Calculated properties

Compound  Space group  System  Method  Remark  Result
Ni3Al4(001) surface  C2/m, #12  d_slab = 12.4 Å  r2SCAN  doubtful: it includes the strain energy of another functional's geometry  surface energy 2.34 J/m2
BaSrH3NSe6  P-62c, #190  -  r2SCAN  -  formation energy -0.58 eV/atom
L12 Ni3Fe(111) surface  Pm-3m, #221  d_slab = 8.1 Å  PBEsol  -  mean distance to the nearest neighbour 2.418 Å; distance between the film's outermost nuclei 5.982 Å; shortest distance between two atoms 2.395 Å
Mg2SnP2  P-4m2, #115  -  MACE-MPA-0 (machine-learned potential)  -  volume 21.3 Å³/atom
Sb2Te3  R-3m, #166  2D sheet, 3-layer slab  r2SCAN  -  ionization energy 4.58 eV
HfSnO4(001) surface  P21/c, #14  d_slab = 5.4 Å  PBE  -  electron affinity 4.52 eV
Al3Ga3P2As3Sb  Cm, #8  -  PBEsol  -  formation energy -0.33 eV/atom
Cd2HgS2Se  Cm, #8  -  r2SCAN  -  volume 26.7 Å³/atom
YCoC2(010) surface  Amm2, #38  d_slab = 9.0 Å  PBE  -  surface energy 2.30 J/m2
Al2SeS  P-6m2  Sn substituting for Al (next to 1 Al and 3 S), 1 in 16  LDA  doubtful: it includes the strain energy of another functional's geometry  substitution energy 1.74 eV
ZnSe  -  film with its surfaces parallel to the (11-20) planes, t ≈ 8 Å, outermost Se atoms replaced with S  LDA  -  electron affinity 4.03 eV
hcp Sr(10-10) surface  -  d_slab = 3.6 Å  PBE  doubtful: it includes the strain energy of another functional's geometry  surface energy 0.39 J/m2
Al2AsP  P3m1  (11-20) surface, 9.9 Å film  HSE06@PBE  -  calculated smallest direct gap 2.534 eV
MgWO4(110) surface  I41/amd, #141  d_slab = 7.1 Å  PBE0@PBE  -  ionization energy 8.79 eV
Sn4Ge3  C2/m, #12  -  r2SCAN  -  density of states within about 0.2 eV of the Fermi level 0.446 states/eV per atom
CoMnCTe  Pmn21  -  SevenNet-l3i5 (machine-learned potential)  -  shear modulus (Hill average) 34.90 GPa; Young's modulus (Hill average) 94.36 GPa